Relaxed structures from a DFT study of the ligand transfer F* + HCl → Cl* + HF, which hands Cl to the added Ga atom (originally bonded to 6 F) on GaF3(01-12) with one added GaF3 unit

They can include metastable forms and reference structures, such as a clean host or a free molecule. Learned potentials proposed many of the starting structures, and made any amorphous part.

A slab (147 F and 49 Ga atoms), relaxed in r2SCAN+rVV10 with the first 56 atoms held:
196
Lattice="14.2072 0 0 0.9766 14.1736 0 0 0 25" pbc="T T F"
F 6.819 0.623 6
F 13.922 0.623 6
F 3.511 4.167 6.001
F 10.614 4.166 6
F 7.306 7.71 6
F 14.411 7.71 6
F 3.999 11.253 6
F 11.103 11.253 6
F 2.131 0.551 7.268
F 9.235 0.551 7.268
F 4.355 1.89 7.332
F 11.459 1.89 7.331
F 5.927 4.095 7.269
F 13.031 4.095 7.268
F 1.047 5.433 7.332
F 8.151 5.433 7.331
F 2.62 7.638 7.269
F 9.723 7.638 7.268
F 4.843 8.977 7.332
F 11.947 8.977 7.331
F 6.415 11.182 7.269
F 13.519 11.181 7.268
F 1.536 12.52 7.332
F 8.639 12.52 7.331
Ga 0.254 0.226 7.605
Ga 7.357 0.226 7.605
Ga 4.05 3.77 7.606
Ga 11.153 3.77 7.605
Ga 0.742 7.313 7.606
Ga 7.846 7.313 7.605
Ga 4.538 10.857 7.606
Ga 11.642 10.857 7.605
Ga 3.792 0.278 8.02
Ga 10.896 0.278 8.02
Ga 0.484 3.821 8.02
Ga 7.588 3.821 8.02
Ga 4.28 7.365 8.02
Ga 11.384 7.365 8.02
Ga 0.973 10.908 8.02
Ga 8.076 10.908 8.02
F 7.137 2.047 8.249
F 14.241 2.047 8.249
F 2.252 3.317 8.225
F 9.355 3.317 8.225
F 3.829 5.591 8.25
F 10.933 5.591 8.249
F 6.048 6.86 8.226
F 13.151 6.86 8.225
F 7.626 9.134 8.249
F 14.729 9.134 8.25
F 2.74 10.403 8.226
F 9.844 10.403 8.225
F 4.318 12.678 8.249
F 11.421 12.678 8.249
F 6.536 13.947 8.225
F 13.639 13.947 8.225
F 4.572 3.448 9.468
F 11.67 3.444 9.465
F 1.25 6.992 9.479
F 8.352 6.997 9.468
F 5.069 10.531 9.461
F 12.143 10.562 9.499
F 1.747 14.075 9.467
F 8.852 14.084 9.468
F 3.413 0.878 9.709
F 10.528 0.863 9.717
F 7.216 4.424 9.71
F 14.327 4.402 9.717
F 3.937 7.966 9.714
F 11.008 7.984 9.693
F 7.718 11.514 9.712
F 14.787 11.522 9.696
F 2.955 11.513 10.814
F 5.761 0.89 10.855
F 12.873 0.88 10.878
F 1.014 2.219 10.902
F 8.115 2.248 10.877
F 2.467 4.41 10.866
F 9.565 4.434 10.869
F 4.845 5.78 10.886
F 11.914 5.775 10.852
F 6.268 7.996 10.913
F 13.372 7.956 10.935
F 1.516 9.311 10.864
F 8.599 9.337 10.88
F 10.064 11.536 10.923
F 5.298 12.872 10.872
F 12.405 12.865 10.927
Ga 0.464 0.448 11.226
Ga 7.565 0.473 11.222
Ga 4.272 4.01 11.223
Ga 11.371 4.005 11.221
Ga 8.064 7.558 11.229
Ga 4.751 11.094 11.21
Ga 0.986 7.526 11.257
Ga 11.864 11.093 11.295
Ga 11.604 7.553 11.436
Ga 1.21 11.087 11.428
Ga 4.023 0.47 11.477
Ga 11.121 0.469 11.493
Ga 0.723 3.994 11.491
Ga 7.821 4.022 11.478
Ga 4.527 7.554 11.493
Ga 8.309 11.114 11.486
F 2.216 0.033 11.823
F 9.307 0.058 11.835
F 3.735 2.297 11.843
F 10.824 2.302 11.832
F 6.017 3.588 11.832
F 13.116 3.575 11.823
F 0.426 5.807 11.85
F 7.512 5.848 11.842
F 2.751 7.072 11.794
F 9.797 7.113 11.782
F 4.213 9.388 11.841
F 11.297 9.369 11.818
F 13.635 10.644 11.83
F 6.496 10.684 11.822
F 0.922 12.913 11.837
F 7.996 12.943 11.838
F 0.095 1.029 13.029
F 7.172 1.122 12.987
F 3.905 4.641 12.997
F 11.011 4.633 13.001
F 0.782 8.088 13.019
F 7.818 8.19 13.036
F 4.373 11.74 12.979
F 11.583 11.662 13.094
F 4.55 0.127 13.24
F 11.655 0.16 13.246
F 1.269 3.631 13.245
F 8.357 3.679 13.237
F 11.901 7.145 13.215
F 1.833 10.848 13.169
F 8.837 10.784 13.237
F 5.038 7.241 13.269
F 2.431 0.964 14.415
F 9.535 1.077 14.424
F 13.391 4.496 14.426
F 8.686 6.001 14.412
F 12.26 9.438 14.352
F 6.736 11.68 14.412
F 13.911 11.819 14.419
F 4.836 2.436 14.487
F 11.941 2.435 14.472
F 6.267 4.568 14.463
F 1.703 5.919 14.477
F 5.338 9.535 14.493
F 9.095 13.112 14.488
F 2.97 8.199 14.567
Ga 0.633 0.722 14.743
Ga 7.742 0.733 14.683
Ga 4.465 4.242 14.692
Ga 11.591 4.233 14.691
Ga 4.945 11.322 14.667
Ga 1.218 7.683 14.839
Ga 8.279 7.771 14.759
F 13.695 7.032 14.914
Ga 12.108 11.286 14.868
F 1.991 13.064 14.899
Ga 11.962 7.697 15.048
F 14.769 9.526 14.956
Ga 1.417 11.26 14.98
Ga 4.243 0.671 15.088
Ga 11.317 0.694 15.097
Ga 0.998 4.229 15.091
Ga 8.084 4.245 15.078
Ga 4.772 7.769 15.135
F 10.1 8.04 15.114
Ga 8.534 11.339 15.088
F 3.255 10.857 15.327
F 6.099 0.283 15.394
F 13.189 0.296 15.431
F 2.842 3.757 15.408
F 9.936 3.817 15.375
F 6.629 7.295 15.386
F 8.044 9.479 15.398
F 10.348 10.889 15.375
F 4.778 12.978 15.444
F 11.829 13.059 15.402
F 0.54 2.385 15.497
F 7.602 2.408 15.452
F 4.314 5.918 15.457
F 11.479 5.894 15.532
F 12.804 10.79 16.535
F 3.814 1.212 16.684
F 10.957 1.301 16.691
F 0.586 4.84 16.668
F 7.766 4.884 16.666
F 1.076 8.046 16.705
F 12.533 8.304 16.711
F 8.111 11.876 16.69
F 4.512 8.35 16.753
F 1.103 10.977 16.786
Ga 14.061 9.478 17.131
F 14.008 9.502 18.845

A slab (1 Cl, 147 F, 49 Ga and 1 H atoms), relaxed in r2SCAN+rVV10 with the first 56 atoms held:
198
Lattice="14.2072 0 0 0.9766 14.1736 0 0 0 25" pbc="T T F"
F 6.819 0.623 6
F 13.922 0.623 6
F 3.511 4.167 6.001
F 10.614 4.166 6
F 7.306 7.71 6
F 14.411 7.71 6
F 3.999 11.253 6
F 11.103 11.253 6
F 2.131 0.551 7.268
F 9.235 0.551 7.268
F 4.355 1.89 7.332
F 11.459 1.89 7.331
F 5.927 4.095 7.269
F 13.031 4.095 7.268
F 1.047 5.433 7.332
F 8.151 5.433 7.331
F 2.62 7.638 7.269
F 9.723 7.638 7.268
F 4.843 8.977 7.332
F 11.947 8.977 7.331
F 6.415 11.182 7.269
F 13.519 11.181 7.268
F 1.536 12.52 7.332
F 8.639 12.52 7.331
Ga 0.254 0.226 7.605
Ga 7.357 0.226 7.605
Ga 4.05 3.77 7.606
Ga 11.153 3.77 7.605
Ga 0.742 7.313 7.606
Ga 7.846 7.313 7.605
Ga 4.538 10.857 7.606
Ga 11.642 10.857 7.605
Ga 3.792 0.278 8.02
Ga 10.896 0.278 8.02
Ga 0.484 3.821 8.02
Ga 7.588 3.821 8.02
Ga 4.28 7.365 8.02
Ga 11.384 7.365 8.02
Ga 0.973 10.908 8.02
Ga 8.076 10.908 8.02
F 7.137 2.047 8.249
F 14.241 2.047 8.249
F 2.252 3.317 8.225
F 9.355 3.317 8.225
F 3.829 5.591 8.25
F 10.933 5.591 8.249
F 6.048 6.86 8.226
F 13.151 6.86 8.225
F 7.626 9.134 8.249
F 14.729 9.134 8.25
F 2.74 10.403 8.226
F 9.844 10.403 8.225
F 4.318 12.678 8.249
F 11.421 12.678 8.249
F 6.536 13.947 8.225
F 13.639 13.947 8.225
F 4.573 3.447 9.467
F 11.67 3.445 9.465
F 1.25 6.993 9.48
F 8.352 6.996 9.467
F 5.068 10.531 9.461
F 12.142 10.563 9.499
F 1.747 14.077 9.467
F 8.85 14.083 9.468
F 3.413 0.877 9.71
F 10.528 0.864 9.717
F 7.216 4.424 9.71
F 14.327 4.403 9.716
F 3.936 7.97 9.712
F 11.01 7.981 9.695
F 7.716 11.515 9.711
F 14.788 11.523 9.696
F 2.956 11.514 10.814
F 5.759 0.889 10.856
F 12.872 0.883 10.878
F 1.015 2.221 10.903
F 8.114 2.247 10.876
F 2.467 4.411 10.865
F 9.565 4.435 10.869
F 4.847 5.779 10.883
F 11.915 5.775 10.854
F 6.269 7.996 10.911
F 13.374 7.956 10.94
F 1.517 9.313 10.864
F 8.598 9.336 10.879
F 10.062 11.536 10.921
F 5.297 12.871 10.877
F 12.404 12.866 10.928
Ga 0.462 0.451 11.227
Ga 7.564 0.473 11.222
Ga 4.272 4.009 11.221
Ga 11.37 4.005 11.222
Ga 8.065 7.557 11.228
Ga 4.75 11.093 11.212
Ga 0.989 7.526 11.257
Ga 11.863 11.093 11.296
Ga 11.605 7.553 11.439
Ga 1.209 11.089 11.428
Ga 4.021 0.47 11.479
Ga 11.12 0.47 11.494
Ga 0.723 3.996 11.491
Ga 7.821 4.022 11.478
Ga 4.528 7.554 11.486
Ga 8.308 11.114 11.484
F 2.214 0.034 11.825
F 9.306 0.058 11.834
F 3.734 2.297 11.844
F 10.822 2.303 11.832
F 6.016 3.588 11.831
F 13.116 3.575 11.823
F 0.427 5.808 11.85
F 7.511 5.849 11.842
F 2.755 7.069 11.792
F 9.796 7.114 11.783
F 4.215 9.385 11.845
F 11.296 9.369 11.816
F 13.634 10.645 11.828
F 6.495 10.68 11.82
F 0.918 12.916 11.834
F 7.995 12.942 11.838
F 0.096 1.033 13.03
F 7.17 1.121 12.987
F 3.906 4.644 12.995
F 11.01 4.633 13.001
F 0.801 8.085 13.02
F 7.814 8.189 13.035
F 4.372 11.73 12.986
F 11.575 11.661 13.092
F 4.544 0.122 13.243
F 11.656 0.167 13.246
F 1.273 3.638 13.245
F 8.357 3.679 13.236
F 11.898 7.148 13.219
F 8.83 10.781 13.236
F 1.839 10.862 13.165
F 5.037 7.245 13.265
F 12.263 9.44 14.348
F 2.429 0.966 14.426
F 9.532 1.078 14.419
F 13.392 4.498 14.42
F 8.686 6.001 14.413
F 6.724 11.668 14.41
F 13.901 11.822 14.406
F 4.837 2.43 14.475
F 11.938 2.44 14.485
F 6.267 4.565 14.458
F 1.707 5.931 14.487
F 9.091 13.109 14.485
F 2.98 8.195 14.618
F 5.323 9.529 14.554
Ga 0.629 0.727 14.747
Ga 7.741 0.731 14.682
Ga 4.465 4.231 14.686
Ga 11.591 4.239 14.693
Ga 4.933 11.326 14.68
Ga 8.286 7.771 14.755
F 13.695 7.032 14.909
Ga 1.212 7.695 14.85
F 14.791 9.532 14.937
Ga 12.103 11.285 14.868
F 1.985 13.069 14.891
Ga 1.404 11.267 14.976
Ga 4.242 0.67 15.091
Ga 11.312 0.695 15.1
Ga 0.997 4.236 15.09
Ga 8.083 4.242 15.079
Ga 4.781 7.747 15.131
Ga 11.967 7.705 15.055
F 10.103 8.044 15.112
Ga 8.528 11.339 15.087
F 3.243 10.862 15.34
F 6.098 0.278 15.391
F 13.185 0.301 15.435
F 2.841 3.757 15.406
F 9.933 3.82 15.374
F 6.631 7.291 15.382
F 8.04 9.475 15.399
F 10.34 10.887 15.372
F 11.822 13.06 15.396
F 0.538 2.392 15.497
F 7.599 2.407 15.451
F 4.319 5.907 15.456
F 11.48 5.897 15.534
F 4.773 12.981 15.454
F 12.785 10.786 16.533
F 3.829 1.225 16.686
F 10.941 1.297 16.692
F 0.585 4.849 16.667
F 7.757 4.886 16.663
F 1.051 8.07 16.718
F 12.537 8.307 16.713
F 8.095 11.877 16.685
F 4.558 8.257 16.795
F 1.052 11.009 16.778
Ga 14.059 9.502 17.184
H 3.653 9.013 18.129
F 13.857 9.534 18.884
Cl 2.921 9.68 18.961

A slab (1 Cl, 147 F, 49 Ga and 1 H atoms), relaxed in r2SCAN+rVV10 with the first 56 atoms held:
198
Lattice="14.2072 0 0 0.9766 14.1736 0 0 0 25" pbc="T T F"
F 6.819 0.623 6
F 13.922 0.623 6
F 3.511 4.167 6.001
F 10.614 4.166 6
F 7.306 7.71 6
F 14.411 7.71 6
F 3.999 11.253 6
F 11.103 11.253 6
F 2.131 0.551 7.268
F 9.235 0.551 7.268
F 4.355 1.89 7.332
F 11.459 1.89 7.331
F 5.927 4.095 7.269
F 13.031 4.095 7.268
F 1.047 5.433 7.332
F 8.151 5.433 7.331
F 2.62 7.638 7.269
F 9.723 7.638 7.268
F 4.843 8.977 7.332
F 11.947 8.977 7.331
F 6.415 11.182 7.269
F 13.519 11.181 7.268
F 1.536 12.52 7.332
F 8.639 12.52 7.331
Ga 0.254 0.226 7.605
Ga 7.357 0.226 7.605
Ga 4.05 3.77 7.606
Ga 11.153 3.77 7.605
Ga 0.742 7.313 7.606
Ga 7.846 7.313 7.605
Ga 4.538 10.857 7.606
Ga 11.642 10.857 7.605
Ga 3.792 0.278 8.02
Ga 10.896 0.278 8.02
Ga 0.484 3.821 8.02
Ga 7.588 3.821 8.02
Ga 4.28 7.365 8.02
Ga 11.384 7.365 8.02
Ga 0.973 10.908 8.02
Ga 8.076 10.908 8.02
F 7.137 2.047 8.249
F 14.241 2.047 8.249
F 2.252 3.317 8.225
F 9.355 3.317 8.225
F 3.829 5.591 8.25
F 10.933 5.591 8.249
F 6.048 6.86 8.226
F 13.151 6.86 8.225
F 7.626 9.134 8.249
F 14.729 9.134 8.25
F 2.74 10.403 8.226
F 9.844 10.403 8.225
F 4.318 12.678 8.249
F 11.421 12.678 8.249
F 6.536 13.947 8.225
F 13.639 13.947 8.225
F 4.573 3.449 9.468
F 11.67 3.444 9.464
F 1.249 6.992 9.48
F 8.352 6.997 9.467
F 5.068 10.532 9.461
F 12.142 10.562 9.498
F 1.747 14.075 9.467
F 8.851 14.084 9.468
F 3.413 0.878 9.71
F 10.528 0.864 9.716
F 7.216 4.424 9.71
F 14.328 4.403 9.717
F 3.937 7.966 9.714
F 11.009 7.985 9.693
F 7.718 11.515 9.711
F 14.786 11.524 9.695
F 2.954 11.515 10.814
F 5.761 0.891 10.855
F 12.873 0.879 10.877
F 1.014 2.22 10.9
F 8.115 2.248 10.877
F 2.468 4.411 10.867
F 9.565 4.434 10.868
F 4.846 5.78 10.885
F 11.915 5.776 10.85
F 6.269 7.997 10.912
F 13.373 7.956 10.936
F 1.515 9.312 10.86
F 8.6 9.337 10.879
F 10.063 11.537 10.922
F 5.298 12.872 10.873
F 12.404 12.865 10.927
Ga 0.464 0.449 11.226
Ga 7.565 0.474 11.222
Ga 4.273 4.01 11.223
Ga 11.371 4.005 11.221
Ga 8.064 7.558 11.229
Ga 4.75 11.095 11.211
Ga 0.988 7.527 11.257
Ga 11.863 11.093 11.294
Ga 11.604 7.553 11.435
Ga 1.209 11.088 11.426
Ga 4.022 0.471 11.477
Ga 11.121 0.469 11.493
Ga 0.724 3.995 11.491
Ga 7.821 4.022 11.478
Ga 4.528 7.555 11.492
Ga 8.309 11.114 11.485
F 2.216 0.034 11.824
F 9.307 0.058 11.834
F 3.735 2.297 11.843
F 10.824 2.302 11.831
F 6.018 3.588 11.832
F 13.117 3.576 11.822
F 7.513 5.849 11.842
F 2.751 7.072 11.795
F 9.797 7.112 11.779
F 4.212 9.388 11.839
F 11.298 9.369 11.818
F 13.634 10.645 11.828
F 6.496 10.683 11.82
F 0.923 12.913 11.838
F 7.996 12.943 11.838
F 0.428 5.809 11.851
F 0.095 1.033 13.027
F 7.173 1.121 12.988
F 3.908 4.641 12.997
F 11.012 4.633 12.999
F 0.786 8.095 13.02
F 7.822 8.19 13.035
F 4.371 11.739 12.98
F 11.58 11.662 13.094
F 4.55 0.129 13.241
F 11.656 0.16 13.244
F 1.271 3.628 13.244
F 8.359 3.679 13.236
F 11.9 7.146 13.214
F 1.828 10.841 13.167
F 8.837 10.785 13.237
F 5.041 7.241 13.266
F 2.432 0.97 14.415
F 9.535 1.075 14.423
F 13.394 4.495 14.423
F 8.692 6 14.41
F 12.26 9.438 14.353
F 6.734 11.683 14.408
F 13.908 11.817 14.414
F 4.837 2.438 14.486
F 11.944 2.435 14.467
F 6.271 4.568 14.466
F 1.707 5.916 14.47
F 5.338 9.538 14.489
F 9.095 13.111 14.497
F 2.973 8.198 14.563
Ga 0.634 0.727 14.741
Ga 7.742 0.733 14.684
Ga 4.468 4.243 14.693
Ga 11.594 4.232 14.689
Ga 4.943 11.322 14.67
Ga 1.225 7.678 14.837
Ga 8.284 7.768 14.757
F 13.698 7.032 14.906
Ga 12.104 11.288 14.867
F 1.993 13.069 14.88
Ga 11.966 7.696 15.046
F 14.767 9.526 14.97
Ga 1.418 11.269 14.974
Ga 4.243 0.673 15.088
Ga 11.319 0.696 15.095
Ga 1 4.228 15.091
Ga 8.087 4.245 15.078
Ga 4.778 7.77 15.134
F 10.104 8.039 15.119
Ga 8.529 11.338 15.089
F 3.251 10.858 15.325
F 6.099 0.284 15.394
F 13.191 0.296 15.429
F 2.843 3.757 15.409
F 9.94 3.815 15.372
F 6.634 7.292 15.384
F 8.046 9.477 15.395
F 10.345 10.89 15.376
F 4.776 12.98 15.443
F 11.831 13.061 15.403
F 0.539 2.387 15.499
F 7.604 2.409 15.452
F 4.315 5.919 15.455
F 11.484 5.893 15.532
F 12.794 10.786 16.535
F 3.814 1.217 16.683
F 10.961 1.313 16.686
F 0.587 4.842 16.666
F 7.776 4.883 16.667
F 1.079 8.037 16.702
F 12.547 8.303 16.709
F 8.101 11.862 16.692
F 4.529 8.349 16.751
F 1.084 11.004 16.777
Ga 14.076 9.483 17.097
F 14.002 9.515 18.825
Cl 2.905 9.668 19.222
H 1.663 9.693 19.555

A slab (1 Cl, 147 F, 49 Ga and 1 H atoms), relaxed in r2SCAN+rVV10 with the first 56 atoms held:
198
Lattice="14.2072 0 0 0.9766 14.1736 0 0 0 25" pbc="T T F"
F 6.819 0.623 6
F 13.922 0.623 6
F 3.511 4.167 6.001
F 10.614 4.166 6
F 7.306 7.71 6
F 14.411 7.71 6
F 3.999 11.253 6
F 11.103 11.253 6
F 2.131 0.551 7.268
F 9.235 0.551 7.268
F 4.355 1.89 7.332
F 11.459 1.89 7.331
F 5.927 4.095 7.269
F 13.031 4.095 7.268
F 1.047 5.433 7.332
F 8.151 5.433 7.331
F 2.62 7.638 7.269
F 9.723 7.638 7.268
F 4.843 8.977 7.332
F 11.947 8.977 7.331
F 6.415 11.182 7.269
F 13.519 11.181 7.268
F 1.536 12.52 7.332
F 8.639 12.52 7.331
Ga 0.254 0.226 7.605
Ga 7.357 0.226 7.605
Ga 4.05 3.77 7.606
Ga 11.153 3.77 7.605
Ga 0.742 7.313 7.606
Ga 7.846 7.313 7.605
Ga 4.538 10.857 7.606
Ga 11.642 10.857 7.605
Ga 3.792 0.278 8.02
Ga 10.896 0.278 8.02
Ga 0.484 3.821 8.02
Ga 7.588 3.821 8.02
Ga 4.28 7.365 8.02
Ga 11.384 7.365 8.02
Ga 0.973 10.908 8.02
Ga 8.076 10.908 8.02
F 7.137 2.047 8.249
F 14.241 2.047 8.249
F 2.252 3.317 8.225
F 9.355 3.317 8.225
F 3.829 5.591 8.25
F 10.933 5.591 8.249
F 6.048 6.86 8.226
F 13.151 6.86 8.225
F 7.626 9.134 8.249
F 14.729 9.134 8.25
F 2.74 10.403 8.226
F 9.844 10.403 8.225
F 4.318 12.678 8.249
F 11.421 12.678 8.249
F 6.536 13.947 8.225
F 13.639 13.947 8.225
F 4.573 3.438 9.461
F 11.67 3.447 9.465
F 1.247 6.99 9.48
F 8.361 6.991 9.462
F 5.035 10.562 9.507
F 12.148 10.561 9.494
F 1.745 14.079 9.469
F 8.854 14.087 9.466
F 3.408 0.864 9.713
F 10.526 0.87 9.714
F 7.212 4.428 9.708
F 14.323 4.408 9.715
F 3.913 7.98 9.698
F 11.009 7.985 9.693
F 7.724 11.516 9.71
F 14.803 11.533 9.695
F 5.757 0.891 10.843
F 4.84 5.768 10.839
F 12.868 0.889 10.875
F 1.007 2.227 10.899
F 8.111 2.254 10.873
F 2.463 4.415 10.86
F 9.562 4.44 10.868
F 11.91 5.781 10.851
F 6.273 7.986 10.879
F 1.514 9.312 10.854
F 8.619 9.329 10.872
F 2.972 11.519 10.894
F 10.069 11.541 10.91
F 5.292 12.858 10.943
F 12.404 12.872 10.921
F 13.377 7.958 10.951
Ga 0.459 0.453 11.227
Ga 7.558 0.475 11.219
Ga 4.267 4.005 11.211
Ga 11.367 4.01 11.22
Ga 8.067 7.561 11.219
Ga 0.993 7.531 11.256
Ga 4.762 11.081 11.32
Ga 11.864 11.099 11.287
Ga 4.529 7.54 11.439
Ga 11.602 7.559 11.435
Ga 1.21 11.093 11.425
Ga 4.018 0.469 11.479
Ga 11.118 0.475 11.491
Ga 0.72 4.001 11.487
Ga 7.817 4.026 11.474
Ga 8.318 11.112 11.481
F 2.207 0.046 11.835
F 9.305 0.068 11.833
F 3.726 2.304 11.831
F 10.821 2.31 11.832
F 6.012 3.599 11.834
F 13.113 3.588 11.827
F 7.512 5.854 11.837
F 2.757 7.058 11.784
F 9.795 7.12 11.792
F 11.298 9.373 11.816
F 6.53 10.636 11.815
F 13.631 10.646 11.814
F 0.91 12.922 11.838
F 7.999 12.942 11.833
F 0.429 5.815 11.855
F 4.212 9.341 11.856
F 0.078 1.049 13.024
F 7.174 1.14 12.978
F 11.004 4.641 13.001
F 3.9 4.655 12.986
F 0.823 8.104 13.028
F 7.793 8.189 13.033
F 4.484 11.609 13.132
F 11.587 11.671 13.084
F 4.566 0.172 13.228
F 11.647 0.173 13.247
F 1.27 3.636 13.244
F 8.353 3.699 13.238
F 5.071 7.136 13.196
F 11.903 7.145 13.212
F 1.792 10.829 13.161
F 8.862 10.768 13.224
F 12.277 9.44 14.339
F 2.42 1.034 14.405
F 9.532 1.097 14.441
F 4.856 2.453 14.449
F 13.389 4.502 14.43
F 8.67 6.022 14.431
F 5.32 9.426 14.439
F 6.779 11.673 14.417
F 13.904 11.827 14.411
F 9.114 13.125 14.421
F 11.931 2.447 14.482
F 6.262 4.606 14.462
F 1.713 5.921 14.458
F 3.004 8.159 14.616
Ga 0.633 0.743 14.732
Ga 7.738 0.733 14.672
Ga 4.469 4.239 14.671
Ga 11.586 4.244 14.689
Ga 8.29 7.798 14.748
Ga 1.218 7.676 14.84
F 13.699 7.025 14.901
Ga 5.021 11.269 14.948
Ga 12.107 11.292 14.857
F 1.985 13.089 14.877
Ga 4.809 7.713 14.992
Ga 11.971 7.706 15.037
F 14.754 9.521 14.988
Ga 1.412 11.285 14.963
Ga 4.238 0.694 15.069
Ga 11.314 0.699 15.101
Ga 0.998 4.234 15.084
Ga 8.078 4.248 15.08
F 10.109 8.052 15.103
Ga 8.551 11.368 15.067
F 3.183 10.798 15.277
F 10.358 10.868 15.343
F 6.103 0.283 15.387
F 13.189 0.314 15.426
F 7.587 2.419 15.439
F 2.855 3.784 15.411
F 9.929 3.837 15.382
F 6.626 7.319 15.413
F 8.055 9.491 15.412
F 4.707 13.07 15.358
F 11.824 13.063 15.398
F 0.529 2.406 15.503
F 4.328 5.94 15.46
F 11.48 5.906 15.532
F 12.789 10.791 16.532
F 3.854 1.304 16.656
F 10.964 1.301 16.7
F 0.618 4.872 16.659
F 7.741 4.885 16.667
F 1.113 8.032 16.697
F 12.555 8.304 16.699
F 8.282 11.966 16.682
F 4.536 8.263 16.775
F 1.083 11.017 16.778
H 4.902 9.298 16.992
Ga 14.077 9.493 17.091
Cl 5.468 10.767 17.128
F 14.082 9.474 18.808

A slab (1 Cl, 146 F and 49 Ga atoms), relaxed in r2SCAN+rVV10 with the first 56 atoms held:
196
Lattice="14.2072 0 0 0.9766 14.1736 0 0 0 25" pbc="T T F"
F 6.819 0.623 6
F 13.922 0.623 6
F 3.511 4.167 6.001
F 10.614 4.166 6
F 7.306 7.71 6
F 14.411 7.71 6
F 3.999 11.253 6
F 11.103 11.253 6
F 2.131 0.551 7.268
F 9.235 0.551 7.268
F 4.355 1.89 7.332
F 11.459 1.89 7.331
F 5.927 4.095 7.269
F 13.031 4.095 7.268
F 1.047 5.433 7.332
F 8.151 5.433 7.331
F 2.62 7.638 7.269
F 9.723 7.638 7.268
F 4.843 8.977 7.332
F 11.947 8.977 7.331
F 6.415 11.182 7.269
F 13.519 11.181 7.268
F 1.536 12.52 7.332
F 8.639 12.52 7.331
Ga 0.254 0.226 7.605
Ga 7.357 0.226 7.605
Ga 4.05 3.77 7.606
Ga 11.153 3.77 7.605
Ga 0.742 7.313 7.606
Ga 7.846 7.313 7.605
Ga 4.538 10.857 7.606
Ga 11.642 10.857 7.605
Ga 3.792 0.278 8.02
Ga 10.896 0.278 8.02
Ga 0.484 3.821 8.02
Ga 7.588 3.821 8.02
Ga 4.28 7.365 8.02
Ga 11.384 7.365 8.02
Ga 0.973 10.908 8.02
Ga 8.076 10.908 8.02
F 7.137 2.047 8.249
F 14.241 2.047 8.249
F 2.252 3.317 8.225
F 9.355 3.317 8.225
F 3.829 5.591 8.25
F 10.933 5.591 8.249
F 6.048 6.86 8.226
F 13.151 6.86 8.225
F 7.626 9.134 8.249
F 14.729 9.134 8.25
F 2.74 10.403 8.226
F 9.844 10.403 8.225
F 4.318 12.678 8.249
F 11.421 12.678 8.249
F 6.536 13.947 8.225
F 13.639 13.947 8.225
F 4.568 3.448 9.467
F 11.675 3.443 9.462
F 1.267 6.983 9.461
F 8.363 6.991 9.465
F 5.067 10.533 9.462
F 12.141 10.561 9.5
F 1.755 14.075 9.465
F 8.852 14.08 9.467
F 3.417 0.879 9.71
F 10.528 0.864 9.716
F 7.211 4.42 9.71
F 14.32 4.42 9.711
F 3.908 7.966 9.711
F 11.011 7.959 9.71
F 7.721 11.51 9.714
F 14.8 11.533 9.696
F 1.517 9.322 10.84
F 2.96 11.52 10.829
F 5.765 0.89 10.859
F 12.878 0.876 10.859
F 1.014 2.239 10.881
F 8.113 2.243 10.876
F 2.46 4.428 10.863
F 9.561 4.429 10.856
F 4.807 5.789 10.878
F 11.916 5.777 10.861
F 6.255 7.974 10.862
F 13.365 7.965 10.855
F 8.605 9.33 10.876
F 10.069 11.527 10.929
F 5.3 12.875 10.877
F 12.408 12.862 10.926
Ga 0.469 0.462 11.217
Ga 7.571 0.466 11.222
Ga 4.264 4.012 11.219
Ga 11.366 4.007 11.215
Ga 0.958 7.553 11.21
Ga 8.063 7.555 11.219
Ga 4.759 11.099 11.212
Ga 11.869 11.088 11.3
Ga 1.216 11.097 11.433
Ga 4.027 0.476 11.479
Ga 11.129 0.468 11.489
Ga 0.716 4.015 11.481
Ga 7.821 4.017 11.48
Ga 11.619 7.547 11.477
Ga 4.515 7.563 11.48
Ga 8.316 11.104 11.488
F 2.219 0.051 11.828
F 9.316 0.053 11.832
F 3.73 2.303 11.843
F 10.831 2.301 11.828
F 6.01 3.597 11.828
F 13.117 3.593 11.826
F 0.429 5.845 11.84
F 7.522 5.844 11.836
F 2.705 7.145 11.829
F 9.807 7.125 11.821
F 4.219 9.393 11.837
F 11.32 9.362 11.843
F 13.645 10.646 11.815
F 6.499 10.682 11.823
F 8.004 12.934 11.839
F 0.939 12.918 11.85
F 0.103 1.087 12.994
F 7.188 1.106 12.987
F 3.896 4.649 12.99
F 11 4.643 12.981
F 0.6 8.206 12.979
F 7.685 8.184 12.987
F 4.374 11.734 12.987
F 11.6 11.654 13.098
F 4.552 0.131 13.24
F 11.691 0.17 13.234
F 1.255 3.666 13.236
F 8.353 3.679 13.236
F 5.037 7.229 13.243
F 12.166 7.173 13.222
F 1.817 10.737 13.174
F 8.835 10.756 13.238
F 2.461 1.011 14.45
F 9.566 1.055 14.414
F 13.384 4.576 14.45
F 1.558 5.983 14.438
F 10.065 8.103 14.427
F 12.454 9.472 14.393
F 6.76 11.66 14.424
F 13.949 11.687 14.419
F 4.845 2.44 14.483
F 11.976 2.451 14.458
F 6.267 4.569 14.455
F 8.642 5.985 14.479
F 2.954 8.124 14.473
F 5.322 9.535 14.488
F 9.126 13.081 14.484
F 2.035 13.067 14.585
Ga 0.66 0.723 14.692
Ga 7.777 0.702 14.674
Ga 4.469 4.242 14.679
Ga 11.577 4.239 14.673
Ga 1.159 7.772 14.665
Ga 8.268 7.784 14.678
Ga 4.971 11.333 14.67
Ga 12.13 11.262 14.877
Ga 1.482 11.277 14.973
Ga 4.275 0.678 15.095
Ga 11.361 0.694 15.091
Ga 0.972 4.237 15.09
Ga 8.075 4.22 15.098
Ga 4.766 7.76 15.106
Ga 11.872 7.769 15.068
Ga 8.566 11.307 15.095
F 6.124 0.257 15.373
F 13.238 0.256 15.396
F 7.611 2.374 15.437
F 2.825 3.789 15.369
F 9.928 3.791 15.362
F 4.304 5.916 15.441
F 11.424 5.911 15.422
F 6.614 7.331 15.369
F 13.743 7.336 15.381
F 1.004 9.482 15.413
F 8.09 9.45 15.434
F 3.295 10.897 15.375
F 10.377 10.853 15.359
F 4.798 12.993 15.442
F 11.878 13.054 15.367
F 0.518 2.391 15.454
F 12.752 10.887 16.625
F 3.882 1.222 16.701
F 10.99 1.332 16.665
F 0.643 4.835 16.69
F 7.709 4.786 16.702
F 4.395 8.337 16.706
F 11.497 8.284 16.686
F 1.148 11.763 16.736
F 8.138 11.865 16.688
Ga 13.884 11.57 17.937
F 13.413 13.215 18.114
Cl 14.349 10.116 19.344
